Computed values

crystal & system & method & remark & result \\
\hline
Si_2O≡Si dangling bond near the Si(001)/HfSiO$_4$ interface & 0.6 Å into the Si from interface 2, the lower (001) face of Si against HfSiO4, total charge 0, reaction: Si-H → H in one of that atom's back bonds & RPBE + transition-state theory with a kT/h prefactor & one path at one site in one model; the same calculation in HSE06 missed its lab check & decadic logarithm of the forward rate constant in 1/s, corrected for zero-point energy, at 125 °C -10.8; decadic logarithm of the forward rate constant in 1/s, corrected for zero-point energy, at 400 °C -0.9 \\
SiO$_2$/Si$_{0.75}$Ge$_{0.25}$(001) strained to Si & Si dangling bond (backed by two Si and one Ge, a model of the Pb1 centre) near the interface, 1.0 Å into the Si0.75Ge0.25 from interface 1, total charge 0, reaction: Si-H + HCl → Si-Cl + H2 & HSE06 + transition-state theory with a kT/h prefactor & one path at one site in one model; not checked against measurements & decadic logarithm of the forward rate constant in 1/s, corrected for zero-point energy, at 125 °C -1.5; decadic logarithm of the forward rate constant in 1/s, corrected for zero-point energy, at 400 °C 4.6; log10(k$_{rev}$/s⁻¹) with zero-point energy correction at 125 °C 1.6; log10(k$_{rev}$/s⁻¹) with zero-point energy correction at 400 °C 6.5 \\
a Si dangling bond (backed by two Si and one O) near the interface of SiO2 on Si(001) (model 3) & 0.7 Å into the Si from interface 2, total charge -1, reaction: Si-H → H in one of that atom's back bonds & HISS + transition-state theory with a kT/h prefactor & one path at one site in one model; a carrier stays in the bands, so the reacting atoms have another charge; the same calculation in HSE06 missed its lab check & decadic logarithm of the forward rate constant in 1/s, corrected for zero-point energy, at 125 °C -13.9; decadic logarithm of the forward rate constant in 1/s, corrected for zero-point energy, at 400 °C -2.7 \\
Ge-centred dangling bond with Si₂Ge back-bonds near the SiO$_2$/Si$_{0.5}$Ge$_{0.5}$(001) interface with Si$_{0.5}$Ge$_{0.5}$ at its own relaxed lattice constant & 0.5 Å into the Si0.5Ge0.5 from interface 2, total charge +1, reaction: Ge-H + H on an anion → bare Ge + H2 & HISS + transition-state theory with a kT/h prefactor & one path at one site in one model; the same calculation in HSE06 missed its lab check & decadic logarithm of the forward rate constant in 1/s, corrected for zero-point energy, at 125 °C 7.8; decadic logarithm of the forward rate constant in 1/s, corrected for zero-point energy, at 400 °C 10.1; log10(k$_{rev}$/s⁻¹) with zero-point energy correction at 125 °C 9.9; log10(k$_{rev}$/s⁻¹) with zero-point energy correction at 400 °C 11.4 \\